Simulation summary

With r²SCAN+D3(BJ), we obtain for SnPtSSe3 (No. 156) a volume of 23.1 Å³ per atom.